| compound | space group | method | remark | result |
|---|---|---|---|---|
| BaSrSe2O8 | P-3m1 | r2SCAN | - | calculated bandgap 4.57 eV |
| Pd1 Ta1 | #129 | EAM (force field) | doubtful: it relaxed to a cell whose proportions differ from the given one's by over 8% | polycrystalline shear modulus in the Voigt-Reuss-Hill approximation 45.59 GPa; Young's modulus (Voigt–Reuss–Hill average) 125.4 GPa; C11 192.2 GPa; C12 154.2 GPa; C13 156.9 GPa; C33 190.9 GPa |
| Co2NiCu | P4mm | WC | - | N(E) within ~0.2 eV of EF 0.977 states/eV per atom; ⟨vF⟩ 2.960 10⁵ m/s; spin polarization ratio near the Fermi energy -66.61 %; max. atomic spin moment ms 1.595 μB |
| F3 N1 O4 Sn3 | #146 | PBEsol | - | harmonic mean of the directional hole effective masses 3.635 m_e |